{"formula": "a-InGaZnO4", "case": "In atom (with a share of the trapped electrons; neighbours O at 2.16, 2.23, 2.32 and 2.39 Å; nearest metal Ga at 3.30 Å; 3.45 Å from the defect) at interstitial H (charge -1; as a hydroxyl; nearest metals Ga at 2.4 Å, Ga at 2.5 Å, Ga at 2.7 Å, In at 2.8 Å and Ga at 2.9 Å)", "xc": "DFT-r2SCAN", "remark": "a learned potential made the glass; it may ionize in a larger cell; metals trap two of the electrons, and in HSE06 such forms are almost never as stable as charge +1", "gain ΔNs in sphere-integrated s-state occupation, referenced to the same atom in the defect-free system": 0.25}